With HSE06 on r2SCAN geometries, we obtain for a Ga atom (bonded to 4 O at 1.82 to 1.85 Å) in amorphous InGaZnO$_{4}$ generated with a cooling rate of 3 K/ps (quenched structure 3, no defects) (remark: such values missed their lab check; a learned potential made the glass; the sign means little, as η is near 1) a ⁷¹Ga quadrupolar coupling constant C_Q of -9.5 MHz.